crystal	symmetry	theory	result
CuPd₄V	Pmmm	r²SCAN	cell volume per atom 14.2 Å^3/atom
Au₃Rb₂Tl	Pmma	r²SCAN	average Bader charge of Rb 0.77 e; average Bader charge of Au -0.50 e; average Bader charge of Tl -0.05 e